## F adatom on single-layer 1T-HfS2
r2SCAN+rVV10 results
remark: may depend on the cell and k-mesh
distance to the nearest Hf atom (at its lowest site): 1.92 Å
height above the clean surface's outermost atom (at its lowest site): 1.38 Å
Bader charge (at its lowest site): -0.68 e
magnitude of its Hirshfeld spin moment (at its lowest site): 0.00 μB